At the r2SCAN+rVV10 level, P substituting for O (next to 2 Ru and 1 W) in RuWO5 (Amm2) (1 in 20) shows a density of states within about 0.4 eV of the Fermi level of 0.229 states/eV per atom. At the r2SCAN level, Ba2ZnSi3 (Fmmm) shows a density of states within about 0.4 eV of the Fermi level of 0.391 states/eV per atom.